When the (111) surface of vacancy-ordered double perovskite Cs2TeCl6 (Fm-3m) (12.0 Å film) is calculated with DFT-r2SCAN, the ionization potential is 6.21 eV.